Computed values

intermetallic LaCu$_3$Zn$_2$ (Cmcm, no. 63) was studied in r2SCAN meta-GGA, where its per-atom electron population of the occupied La(5d) states equals 2.6, its occupied La 5d band centre relative to E$_F$ equals -2.30 eV, its per-atom electron population of the occupied La(4f) states equals 0.2, its occupied La 4f band centre relative to E$_F$ equals -1.81 eV, its per-atom electron population of the occupied Cu(3d) states equals 9.8 and its occupied Cu 3d band centre relative to E$_F$ equals -3.20 eV.

Within r2SCAN+rVV10, strontium calcium sulfide (Sr$_5$CaS$_6$) (C2/m, no. 12) is found to have a per-atom electron population of the occupied S(3p) states of 5.5 and a sulfur 3p band centre (filled states only, valence band top at zero) of -1.14 eV.

intermetallic Y$_2$ScIn$_2$ (Immm, no. 71) was studied in r2SCAN meta-GGA, where its per-atom electron population of the occupied Y(4d) states equals 1.9, its occupied Y 4d band centre relative to E$_F$ equals -1.28 eV, its per-atom electron population of the occupied Sc(3d) states equals 1.7, its occupied Sc 3d band centre relative to E$_F$ equals -1.02 eV, its per-atom electron population of the occupied In(5s) states equals 1.2 and its occupied In 5s band centre relative to E$_F$ equals -5.62 eV.

Within r2SCAN+rVV10, Ce2Na2S6U (C2/m, monoclinic) is found to have a per-atom electron population of the occupied S(3p) states of 4.7 and a sulfur 3p band centre (filled states only, valence band top at zero) of -3.26 eV.

Ca2NiSbO6 (P21/m) was studied in r2SCAN+U, where its per-atom electron population of the occupied O(2p) states equals 5.2 and its occupied O 2p band centre relative to E$_F$ equals -2.34 eV.

Within r2SCAN+rVV10, lanthanum zinc aluminum selenide (La$_3$ZnAlSe$_7$) (P6$_3$, no. 173) is found to have a per-atom electron population of the occupied La(5d) states of 1.8, a per-atom electron population of the occupied La(4f) states of 0.2, a lanthanum 4f band centre (filled states only, valence band top at zero) of -1.33 eV, a per-atom electron population of the occupied Zn(3d) states of 10, a zinc 3d band centre (filled states only, valence band top at zero) of -6.96 eV and a per-atom electron population of the occupied Al(3p) states of 1.7.

Within r2SCAN+rVV10, AcIBrF (R3m) is found to have a per-atom electron population of the occupied Br(4p) states of 5.3, a bromine 4p band centre (filled states only, valence band top at zero) of -1.77 eV, a per-atom electron population of the occupied F(2p) states of 5.4 and a fluorine 2p band centre (filled states only, valence band top at zero) of -4.70 eV.

Within r2SCAN meta-GGA, intermetallic VCr$_2$Ni$_9$ (P4/mmm, no. 123) is found to have a per-atom electron population of the occupied V(3d) states of 3.9, an occupied V 3d band centre relative to E$_F$ of -2.93 eV, a per-atom electron population of the occupied Cr(3d) states of 5.1, an occupied Cr 3d band centre relative to E$_F$ of -2.34 eV, a per-atom electron population of the occupied Ni(3d) states of 8.8 and an occupied Ni 3d band centre relative to E$_F$ of -2.25 eV.

Ag2CuNiF6 (P21/c) was studied in r2SCAN+U, where its per-atom electron population of the occupied Ag(4d) states equals 10, its silver 4d band centre (filled states only, valence band top at zero) equals -0.58 eV, its per-atom electron population of the occupied Cu(3d) states equals 9.1, its copper 3d band centre (filled states only, valence band top at zero) equals -3.60 eV, its per-atom electron population of the occupied Ni(3d) states equals 8.1 and its nickel 3d band centre (filled states only, valence band top at zero) equals -2.47 eV.

cesium magnesium zinc phosphide (CsMgZn$_3$P$_3$) (Pmm2, no. 25) was studied in r2SCAN meta-GGA, where its per-atom electron population of the occupied Cs(5p) states equals 6.0, its cesium 5p band centre (filled states only, valence band top at zero) equals -8.84 eV, its per-atom electron population of the occupied Zn(3d) states equals 10, its zinc 3d band centre (filled states only, valence band top at zero) equals -7.10 eV, its per-atom electron population of the occupied P(3p) states equals 4.8 and its phosphorus 3p band centre (filled states only, valence band top at zero) equals -2.36 eV.

intermetallic Sc$_2$PdSn (P2$_1$/m, no. 11) was studied in r2SCAN meta-GGA, where its per-atom electron population of the occupied Sc(3d) states equals 1.8, its occupied Sc 3d band centre relative to E$_F$ equals -2.01 eV, its per-atom electron population of the occupied Pd(4d) states equals 9.2, its occupied Pd 4d band centre relative to E$_F$ equals -3.73 eV, its per-atom electron population of the occupied Sn(5s) states equals 1.4 and its occupied Sn 5s band centre relative to E$_F$ equals -7.83 eV.

Cl$_3$Re$_6$Se$_8$Tl (P$\bar{1}$, no. 2) was studied in r2SCAN meta-GGA, where its per-atom electron population of the occupied Tl(6s) states equals 2.0, its thallium 6s band centre (filled states only, valence band top at zero) equals -4.19 eV, its per-atom electron population of the occupied Tl(6p) states equals 0.7, its per-atom electron population of the occupied Re(5d) states equals 5.6, its rhenium 5d band centre (filled states only, valence band top at zero) equals -2.97 eV and its per-atom electron population of the occupied Se(4p) states equals 4.3.

MgGa6Sn (P4/mmm) was studied in r2SCAN meta-GGA, where its per-atom electron population of the occupied Sn(5p) states equals 2.2 and its occupied Sn 5p band centre relative to E$_F$ equals -4.00 eV.

intermetallic Sc$_7$Bi (Fm$\bar{3}$m, no. 225) was studied in r2SCAN meta-GGA, where its per-atom electron population of the occupied Sc(3d) states equals 1.9, its occupied Sc 3d band centre relative to E$_F$ equals -0.93 eV, its per-atom electron population of the occupied Bi(6s) states equals 1.7, its occupied Bi 6s band centre relative to E$_F$ equals -11.54 eV, its per-atom electron population of the occupied Bi(6p) states equals 3.9 and its occupied Bi 6p band centre relative to E$_F$ equals -3.37 eV.

AlBiO$_6$Sb (P$\bar{3}$1c, no. 163) was studied in r2SCAN meta-GGA, where its per-atom electron population of the occupied Sb(5s) states equals 0.7, its occupied Sb 5s band centre relative to E$_F$ equals -8.47 eV, its per-atom electron population of the occupied Sb(5p) states equals 1.1, its occupied Sb 5p band centre relative to E$_F$ equals -5.22 eV, its per-atom electron population of the occupied O(2p) states equals 5.0 and its occupied O 2p band centre relative to E$_F$ equals -3.25 eV.

Ba$_3$Lu$_2$O$_5$Se (P4/mmm, no. 123) was studied in r2SCAN meta-GGA, where its per-atom electron population of the occupied Ba(5p) states equals 5.9, its barium 5p band centre (filled states only, valence band top at zero) equals -11.97 eV, its per-atom electron population of the occupied Lu(5d) states equals 1.4, its lutetium 5d band centre (filled states only, valence band top at zero) equals -2.87 eV, its per-atom electron population of the occupied Lu(4f) states equals 14 and its lutetium 4f band centre (filled states only, valence band top at zero) equals -2.22 eV.